Simulation summary

We ran r2SCAN + spin-orbit coupling on 2H-GaAs (remark: The undoped crystal's own electrons and holes change the coefficient by 10 μV/K or more up to 10¹⁸ per cm³ at 900 K, and the second set's often at heavier doping and lower temperature too. Those values hang on the gap, and on giving electrons and holes the same relaxation time. r2SCAN usually makes a gap too narrow. HSE06 gives these bands a gap of 1.23 eV) and found that its undoped Seebeck coefficient (600 K) is -590 μV/K and its undoped Seebeck coefficient (900 K) is -421 μV/K.

We ran r2SCAN + spin-orbit coupling on InTeS in P21/c (remark: The undoped crystal's own electrons and holes change the coefficient by 10 μV/K or more up to 10¹⁹ per cm³ at 300 K, up to 10²⁰ at 600 K and up to 10²⁰ at 900 K, and the second set's often at heavier doping and lower temperature too. Those values hang on the gap, and on giving electrons and holes the same relaxation time. r2SCAN usually makes a gap too narrow. HSE06 gives these bands a gap of 0.46 eV) and found that its undoped Seebeck coefficient (third, 300 K) is -287 μV/K, its undoped Seebeck coefficient (third, 600 K) is -232 μV/K and its undoped Seebeck coefficient (third, 900 K) is -215 μV/K.

When Zn3Te2Se in Cc is calculated with r2SCAN + spin-orbit coupling, the undoped Seebeck coefficient (900 K) is -561 μV/K.

When AgInS2 in No. 33 is calculated with HSE06 + spin-orbit coupling, the undoped Seebeck coefficient (900 K) is -705 μV/K.

We ran r2SCAN + spin-orbit coupling on Cu2CdSiSe4 in No. 121 (remark: The undoped crystal's own electrons and holes change the coefficient by 10 μV/K or more up to 10¹⁹ per cm³ at 900 K, and the second set's often at heavier doping and lower temperature too. Those values hang on the gap, and on giving electrons and holes the same relaxation time. r2SCAN usually makes a gap too narrow. HSE06 gives these bands a gap of 1.45 eV) and found that its undoped Seebeck coefficient (a, 600 K) is -428 μV/K, its undoped Seebeck coefficient (a, 900 K) is -275 μV/K, its undoped Seebeck coefficient (c, 600 K) is -443 μV/K and its undoped Seebeck coefficient (c, 900 K) is -291 μV/K.

When Ca2Pt3O8 in No. 166 is calculated with r2SCAN + spin-orbit coupling (remark: The undoped crystal's own electrons and holes change the coefficient by 10 μV/K or more up to 10¹⁸ per cm³ at 900 K, and the second set's often at heavier doping and lower temperature too. Those values hang on the gap, and on giving electrons and holes the same relaxation time. r2SCAN usually makes a gap too narrow. HSE06 gives these bands a gap of 2.98 eV), the undoped Seebeck coefficient (a, 900 K) is -376 μV/K and the undoped Seebeck coefficient (c, 900 K) is -540 μV/K.

When SrYCuSe3 in Cmcm is calculated with HSE06 + spin-orbit coupling, the undoped Seebeck coefficient (900 K) is -274 μV/K.

We ran r2SCAN + spin-orbit coupling on FeGa3 in P42/mnm (remark: The undoped crystal's own electrons and holes change the coefficient by 10 μV/K or more up to 10¹⁹ per cm³ at 600 K and up to 10²⁰ at 900 K, and the second set's often at heavier doping and lower temperature too. Those values, of which some even have their sign reversed, hang on the gap, and on giving electrons and holes the same relaxation time. HSE06 gives these bands a gap of 0.94 eV) and found that its undoped Seebeck coefficient (300 K) is -86 μV/K, its undoped Seebeck coefficient (600 K) is 0 μV/K and its undoped Seebeck coefficient (900 K) is -49 μV/K.

We ran HSE06 + spin-orbit coupling on pyrite-type SiP2 and found that its undoped Seebeck coefficient (300 K) is 16 μV/K, its undoped Seebeck coefficient (600 K) is 21 μV/K and its undoped Seebeck coefficient (900 K) is 20 μV/K.

When Au2P3 in C2/m is calculated with r2SCAN + spin-orbit coupling (remark: The undoped crystal's own electrons and holes change the coefficient by 10 μV/K or more up to 10²⁰ per cm³ at 300 K, up to 10²⁰ at 600 K and up to 10²⁰ at 900 K, and the second set's often at heavier doping and lower temperature too. Those values hang on the overlap, and on giving electrons and holes the same relaxation time. r2SCAN can close a real gap. HSE06 gives these bands no gap), the undoped Seebeck coefficient (300 K) is 8 μV/K, the undoped Seebeck coefficient (600 K) is 12 μV/K and the undoped Seebeck coefficient (900 K) is 9 μV/K.

When CdGeAsP in No. 9 is calculated with r2SCAN + spin-orbit coupling (remark: The undoped crystal's own electrons and holes change the coefficient by 10 μV/K or more up to 10¹⁸ per cm³ at 900 K, and the second set's often at heavier doping and lower temperature too. Those values hang on the gap, and on giving electrons and holes the same relaxation time. r2SCAN usually makes a gap too narrow. HSE06 gives these bands a gap of 1.06 eV), the undoped Seebeck coefficient (best conducting, 600 K) is -312 μV/K, the undoped Seebeck coefficient (best conducting, 900 K) is -233 μV/K, the undoped Seebeck coefficient (second, 600 K) is -376 μV/K, the undoped Seebeck coefficient (second, 900 K) is -256 μV/K, the undoped Seebeck coefficient (third, 600 K) is -395 μV/K and the undoped Seebeck coefficient (third, 900 K) is -247 μV/K.

When ZrNb3O6 in R-3 is calculated with r2SCAN + spin-orbit coupling (remark: The undoped crystal's own electrons and holes change the coefficient by 10 μV/K or more up to 10¹⁸ per cm³ at 900 K, and the second set's often at heavier doping and lower temperature too. Those values hang on the gap, and on giving electrons and holes the same relaxation time. r2SCAN usually makes a gap too narrow. HSE06 gives these bands a gap of 1.93 eV), the undoped Seebeck coefficient (600 K) is 299 μV/K and the undoped Seebeck coefficient (900 K) is 191 μV/K.